We ran HSE06 on YAlN2 (P4/nmm, no. 129) and found that its magnetic moment is 0.00 μB/atom.

We ran HSE06+D3 on (C2H10N2)(Br2)Br2 (C2/c, no. 15) and found that its magnetic moment is 0.00 μB/atom.

When Fe2O3 (iron sesquioxide) (Pmn21, no. 31) is calculated with r2SCAN+U, the magnetic moment is 0.00 μB/atom. In experiments on Fe2O3 (γ), the saturation moment per atom is 0.46 μB (0 K).

We ran r2SCAN on Ca3Sn5 (P21/m, no. 11) and found that its magnetic moment is 0.00 μB/atom.

When NaZnP (P-6m2, no. 187) is calculated with HSE06, the magnetic moment is 0.00 μB/atom.

When TlInF4 (Cmcm, no. 63) is calculated with HSE06, the magnetic moment is 0.00 μB/atom.

We ran r2SCAN on LiLaMnGe2 (I-4m2, no. 119) and found that its magnetic moment is 0.80 μB/atom.

When LaLuSe2 (R-3m, no. 166) is calculated with r2SCAN, the magnetic moment is 0.00 μB/atom.